Simulation summary

O at the Σ19 (116)[1-10] STGB in bcc Mo, solute concentration at the boundary of 1 atom/0.61 nm²; r2SCAN (remark: only its sign was checked against measurements); effect of solute on work of separation, per solute atom, Rice-Wang (positive = cohesion-enhancing, negative = embrittling), without solute rearrangement to other surface sites -1.07 eV; areal change in separation energy caused by the solute, with no solute rearrangement to other sites on the fracture surface -0.28 J m-2
Cu at the Σ3 (111)[1-10] symmetric tilt grain boundary in fcc Ir, one solute atom per 0.77 nm²; RPBE (remark: only its sign in r2SCAN was checked against measurements); effect of solute on work of separation, per solute atom, Rice-Wang (positive = cohesion-enhancing, negative = embrittling), ground-state solute site on either fracture surface -0.17 eV
Cu_Al at the Σ5 (210)[001] STGB in L1₂ Al3Sc, solute concentration at the boundary of 1 atom/1.12 nm²; RPBE (remark: not checked against measurements); effect of solute on work of separation, per solute atom, Rice-Wang (positive = cohesion-enhancing, negative = embrittling), without solute rearrangement to other surface sites 0.71 eV
S substituting for Si at the (101) twin boundary in C54 TiSi2, one solute atom per 0.80 nm², with a the shortest axis and c the longest; PBEsol (remark: not checked against measurements); effect of solute on work of separation, per solute atom, Rice-Wang (positive = cohesion-enhancing, negative = embrittling), ground-state solute site on either fracture surface -1.59 eV
H solute at the CSL-matched Rh(111)‖Ti(0001) interface, 1 solute per 1.00 nm², 16:13 surface unit cell match, twist angle 13.9°, Ti strain 1.6% and 1.6%; r2SCAN (remark: this method missed its lab check; an idealized interface, with no sites tried inside the Ti; the conductor would break within itself first); free-surface minus interface segregation energy per solute atom (Rice-Wang, negative = embrittling), with the solute on the Ti fracture surface -0.42 eV; change in the Griffith work of interfacial separation due to the solute (solute on the Ti fracture surface) -0.07 J m-2
cobalt at the asymmetric Σ9 (111)/(-1-15)[1-10] tilt boundary in face-centered cubic copper, solute concentration at the boundary of 1 atom/1.00 nm²; r2SCAN (remark: only its sign was checked against measurements); effect of solute on work of separation, per solute atom, Rice-Wang (positive = cohesion-enhancing, negative = embrittling), ground-state solute site on either fracture surface 0.02 eV; W_sep(segregated) − W_sep(clean), solute at the lowest-energy site on either fracture surface 0.00 J m-2
Cu at the Σ7 (21-30)[0001] symmetric tilt grain boundary in hcp Ru, one solute atom per 0.61 nm²; r2SCAN (remark: only its sign was checked against measurements; the host has moments that may be an artifact); effect of solute on work of separation, per solute atom, Rice-Wang (positive = cohesion-enhancing, negative = embrittling), without solute rearrangement to other surface sites -0.68 eV; areal change in separation energy caused by the solute, with no solute rearrangement to other sites on the fracture surface -0.18 J m-2
N at the coincidence interface of Ru(0001) with two sheets of graphene, one solute atom per 0.82 nm², matched at 13:16 surface cells, rotated by 13.9°, graphene strained by -1% and -1%; rev-vdW-DF2 (remark: the same calculation in r2SCAN missed its lab check; an idealized interface, with no sites tried inside the graphene); Rice-Wang strengthening potency per solute atom for solute remaining on graphene after fracture (negative for an embrittler) 4.40 eV